We ran rev-vdW-DF2 on the dissociation of adsorbed HCN into adsorbed CH and N on Cu(111) and found that its length of the breaking C-N bond in the transition state is 2.20 angstrom, its transition-state imaginary-mode wavenumber with immobile slab atoms, sign dropped is 184 cm^-1, its net adsorbate charge at the transition state from Bader analysis is -1.20 e and its zero-point energy correction to the forward activation energy is -0.05 eV.

When CH3N(CH)CH3(a) → N(CH3)2(a) + CH(a), NiAl(110), Al/Ni termination is calculated with rev-vdW-DF2, the length of the breaking C-N bond in the transition state is 2.21 angstrom, the transition-state imaginary-mode wavenumber with immobile slab atoms, sign dropped is 176 cm^-1, the net adsorbate charge at the transition state from Bader analysis is -1.34 e and the zero-point energy correction to the forward activation energy is -0.11 eV.

We ran rev-vdW-DF2 on the reaction CH3N* → CH3* + N* on Si-terminated CoSi2(111) (remark: the surface itself rearranges) and found that its length of the breaking C-N bond in the transition state is 2.04 angstrom, its transition-state imaginary-mode wavenumber with immobile slab atoms, sign dropped is 599 cm^-1, its net adsorbate charge at the transition state from Bader analysis is -1.55 e and its zero-point energy correction to the forward activation energy is -0.09 eV.

We ran rev-vdW-DF2 on the reaction CH3CH(CH3)NCCHNC(C)CH3* → CH3CH(CH3)NCCHN* + CH3CC* on Al/Co-terminated CoAl(110) (remark: the program warned about an electronic state) and found that its length of the breaking C-N bond in the transition state is 1.79 angstrom, its transition-state imaginary-mode wavenumber with immobile slab atoms, sign dropped is 410 cm^-1, its net adsorbate charge at the transition state from Bader analysis is -2.78 e and its zero-point energy correction to the forward activation energy is -0.07 eV.

We ran rev-vdW-DF2 on CCN(ads) → C2(ads) + N(ads) on Si-terminated RhSi(011) (MnP type, axes b < a < c) and found that its length of the breaking C-N bond in the transition state is 2.05 angstrom, its transition-state imaginary-mode wavenumber with immobile slab atoms, sign dropped is 327 cm^-1, its net adsorbate charge at the transition state from Bader analysis is -2.18 e and its zero-point energy correction to the forward activation energy is -0.06 eV.

When loss of one N atom from adsorbed CH2N to the surface, forming CH2* and N*, on Si-terminated NbSi2(10-12) is calculated with rev-vdW-DF2, the length of the breaking C-N bond in the transition state is 1.92 angstrom, the transition-state imaginary-mode wavenumber with immobile slab atoms, sign dropped is 507 cm^-1, the net adsorbate charge at the transition state from Bader analysis is -1.99 e and the zero-point energy correction to the forward activation energy is -0.07 eV.

We ran rev-vdW-DF2 on CNC(CH3)(O)NC(ads) → CH3C(O)NC(ads) + CN(ads) on Ni(111) and found that its length of the breaking C-N bond in the transition state is 1.74 angstrom, its transition-state imaginary-mode wavenumber with immobile slab atoms, sign dropped is 332 cm^-1, its net adsorbate charge at the transition state from Bader analysis is -1.15 e and its zero-point energy correction to the forward activation energy is -0.02 eV.

We ran rev-vdW-DF2 on the reaction CCN* → C2* + N* on Al-terminated θ-CuAl2(001) and found that its length of the breaking C-N bond in the transition state is 2.12 angstrom, its transition-state imaginary-mode wavenumber with immobile slab atoms, sign dropped is 239 cm^-1, its net adsorbate charge at the transition state from Bader analysis is -3.86 e and its zero-point energy correction to the forward activation energy is -0.08 eV.

When the reaction CH3NH2* → CH3* + NH2* on Si-terminated PtSi(011) (axes b < a < c) is calculated with rev-vdW-DF2, the length of the breaking C-N bond in the transition state is 2.29 angstrom, the transition-state imaginary-mode wavenumber with immobile slab atoms, sign dropped is 440 cm^-1, the net adsorbate charge at the transition state from Bader analysis is -0.40 e and the zero-point energy correction to the forward activation energy is -0.17 eV.

We ran rev-vdW-DF2 on the reaction CH3NCH* → CH3N* + CH* on Si/Ti-terminated C54-TiSi2(131) (axes a < b < c) (remark: the surface itself rearranges) and found that its length of the breaking C-N bond in the transition state is 1.85 angstrom, its transition-state imaginary-mode wavenumber with immobile slab atoms, sign dropped is 444 cm^-1, its net adsorbate charge at the transition state from Bader analysis is -2.17 e and its zero-point energy correction to the forward activation energy is -0.10 eV.

When the elementary step CH3C(CH2)NC* → CH3C(CH2)N* + C* on NiSi(111) with mixed Ni/Si termination is calculated with rev-vdW-DF2 (remark: the barrier may be far too high, as the path may not begin at the reactant's lowest pose), the length of the breaking C-N bond in the transition state is 1.98 angstrom, the transition-state imaginary-mode wavenumber with immobile slab atoms, sign dropped is 235 cm^-1, the net adsorbate charge at the transition state from Bader analysis is -2.67 e and the zero-point energy correction to the forward activation energy is -0.08 eV.

We ran rev-vdW-DF2 on CH2NCH2(a) → CH2N(a) + CH2(a), TiN(100), N/Ti termination and found that its length of the breaking C-N bond in the transition state is 2.32 angstrom, its transition-state imaginary-mode wavenumber with immobile slab atoms, sign dropped is 303 cm^-1, its net adsorbate charge at the transition state from Bader analysis is -0.94 e and its zero-point energy correction to the forward activation energy is -0.15 eV.

We ran rev-vdW-DF2 on CHNH(ads) → CH(ads) + NH(ads) on Mo(110) and found that its length of the breaking C-N bond in the transition state is 1.93 angstrom, its transition-state imaginary-mode wavenumber with immobile slab atoms, sign dropped is 444 cm^-1, its net adsorbate charge at the transition state from Bader analysis is -1.35 e and its zero-point energy correction to the forward activation energy is -0.08 eV.

When *CHNH2 → *NH2 + *CH on the Si-terminated (10-12) facet of TaSi2 is calculated with rev-vdW-DF2, the length of the breaking C-N bond in the transition state is 1.98 angstrom, the transition-state imaginary-mode wavenumber with immobile slab atoms, sign dropped is 464 cm^-1, the net adsorbate charge at the transition state from Bader analysis is -1.48 e and the zero-point energy correction to the forward activation energy is -0.07 eV.

When the dissociation of CH2N* into CH2* and N* on Si-terminated hexagonal MoSi2(10-11) is calculated with rev-vdW-DF2, the length of the breaking C-N bond in the transition state is 1.97 angstrom, the transition-state imaginary-mode wavenumber with immobile slab atoms, sign dropped is 543 cm^-1, the net adsorbate charge at the transition state from Bader analysis is -2.10 e and the zero-point energy correction to the forward activation energy is -0.09 eV.

When the dissociation of adsorbed CCN into adsorbed C2 and N on Ir(111) is calculated with rev-vdW-DF2, the length of the breaking C-N bond in the transition state is 1.95 angstrom, the transition-state imaginary-mode wavenumber with immobile slab atoms, sign dropped is 463 cm^-1, the net adsorbate charge at the transition state from Bader analysis is -1.10 e and the zero-point energy correction to the forward activation energy is -0.09 eV.

When loss of one N atom from adsorbed HCN to the surface, forming CH* and N*, on Si-terminated Mo5Si3(110) is calculated with rev-vdW-DF2, the length of the breaking C-N bond in the transition state is 1.86 angstrom, the transition-state imaginary-mode wavenumber with immobile slab atoms, sign dropped is 482 cm^-1, the net adsorbate charge at the transition state from Bader analysis is -2.07 e and the zero-point energy correction to the forward activation energy is -0.06 eV.

We ran rev-vdW-DF2 on CH3NH2(ads) → CH3(ads) + NH2(ads) on Ru(0001) and found that its length of the breaking C-N bond in the transition state is 1.94 angstrom, its transition-state imaginary-mode wavenumber with immobile slab atoms, sign dropped is 667 cm^-1, its net adsorbate charge at the transition state from Bader analysis is -0.07 e and its zero-point energy correction to the forward activation energy is -0.15 eV.

We ran rev-vdW-DF2 on CH3N* + CH* formation from CH3NCH* on the (210) plane of TiSi with a terminating Si layer (unit cell edges b < c < a) and found that its length of the breaking C-N bond in the transition state is 1.86 angstrom, its transition-state imaginary-mode wavenumber with immobile slab atoms, sign dropped is 508 cm^-1, its net adsorbate charge at the transition state from Bader analysis is -1.84 e and its zero-point energy correction to the forward activation energy is -0.09 eV.

We ran rev-vdW-DF2 on the reaction CHNH2* → NH2* + CH* on Ru/Si-terminated CsCl-type RuSi(110) and found that its length of the breaking C-N bond in the transition state is 2.08 angstrom, its transition-state imaginary-mode wavenumber with immobile slab atoms, sign dropped is 435 cm^-1, its net adsorbate charge at the transition state from Bader analysis is -1.39 e and its zero-point energy correction to the forward activation energy is -0.09 eV.

We ran rev-vdW-DF2 on *CH2CHCHN(CH2)CH2 → *CH2NCH2 + *CH2CHCH on the Si-terminated (111) facet of NiSi2 and found that its length of the breaking C-N bond in the transition state is 2.02 angstrom, its transition-state imaginary-mode wavenumber with immobile slab atoms, sign dropped is 486 cm^-1, its net adsorbate charge at the transition state from Bader analysis is -1.89 e and its zero-point energy correction to the forward activation energy is -0.15 eV.

When *CH3NH2 → *CH3 + *NH2 on the Al-terminated (100) facet of RuAl is calculated with rev-vdW-DF2, the length of the breaking C-N bond in the transition state is 2.28 angstrom, the transition-state imaginary-mode wavenumber with immobile slab atoms, sign dropped is 455 cm^-1, the net adsorbate charge at the transition state from Bader analysis is -0.74 e and the zero-point energy correction to the forward activation energy is -0.20 eV.

We ran rev-vdW-DF2 on the surface reaction CH3C(CH2)(CH3)N(ads) → CH3C(CH2)CH3(ads) + N(ads) on the Mo/N termination of β-Mo2N(001) and found that its length of the breaking C-N bond in the transition state is 2.22 angstrom, its transition-state imaginary-mode wavenumber with immobile slab atoms, sign dropped is 359 cm^-1, its net adsorbate charge at the transition state from Bader analysis is -1.23 e and its zero-point energy correction to the forward activation energy is -0.07 eV.

We ran rev-vdW-DF2 on the reaction CNH2* → NH2* + C* on Si-terminated HfSi(210) (axes b < c < a) and found that its length of the breaking C-N bond in the transition state is 2.30 angstrom, its transition-state imaginary-mode wavenumber with immobile slab atoms, sign dropped is 234 cm^-1, its net adsorbate charge at the transition state from Bader analysis is -2.02 e and its zero-point energy correction to the forward activation energy is -0.14 eV.

When the reaction CNH* → NH* + C* on Si-terminated tetragonal WSi2(112) is calculated with rev-vdW-DF2 (remark: the surface itself rearranges; the barrier may be too low, as DFT didn't follow the whole path), the length of the breaking C-N bond in the transition state is 2.16 angstrom, the transition-state imaginary-mode wavenumber with immobile slab atoms, sign dropped is 199 cm^-1, the net adsorbate charge at the transition state from Bader analysis is -2.83 e and the zero-point energy correction to the forward activation energy is -0.09 eV.

We ran rev-vdW-DF2 on CH3CH(CH3)NCCHNC(CH3)CH3(a) → CH3CH(CH3)NCCHN(a) + CH3CCH3(a), CoSi(100), Co/Si termination and found that its length of the breaking C-N bond in the transition state is 2.13 angstrom, its transition-state imaginary-mode wavenumber with immobile slab atoms, sign dropped is 198 cm^-1, its net adsorbate charge at the transition state from Bader analysis is -1.40 e and its zero-point energy correction to the forward activation energy is -0.10 eV.

We ran rev-vdW-DF2 on the reaction CH2N(C)CHC* → CH2NC* + CHC* on Ni-terminated δ-Ni2Si(100) (axes b < a < c) and found that its length of the breaking C-N bond in the transition state is 1.98 angstrom, its transition-state imaginary-mode wavenumber with immobile slab atoms, sign dropped is 342 cm^-1, its net adsorbate charge at the transition state from Bader analysis is -2.44 e and its zero-point energy correction to the forward activation energy is -0.10 eV.

When loss of one N atom from adsorbed CH3C(CH)N to the surface, forming CH3CCH* and N*, on Si-terminated Mo3Si(110) is calculated with rev-vdW-DF2, the length of the breaking C-N bond in the transition state is 2.00 angstrom, the transition-state imaginary-mode wavenumber with immobile slab atoms, sign dropped is 310 cm^-1, the net adsorbate charge at the transition state from Bader analysis is -2.38 e and the zero-point energy correction to the forward activation energy is -0.10 eV.

We ran rev-vdW-DF2 on CH3NH2(ads) → CH3(ads) + NH2(ads) on Rh(111) and found that its length of the breaking C-N bond in the transition state is 1.90 angstrom, its transition-state imaginary-mode wavenumber with immobile slab atoms, sign dropped is 623 cm^-1, its net adsorbate charge at the transition state from Bader analysis is 0.03 e and its zero-point energy correction to the forward activation energy is -0.14 eV.

We ran rev-vdW-DF2 on the dissociation step *CNH → *NH + *C on the (110) facet of W and found that its length of the breaking C-N bond in the transition state is 1.96 angstrom, its transition-state imaginary-mode wavenumber with immobile slab atoms, sign dropped is 429 cm^-1, its net adsorbate charge at the transition state from Bader analysis is -1.62 e and its zero-point energy correction to the forward activation energy is -0.05 eV.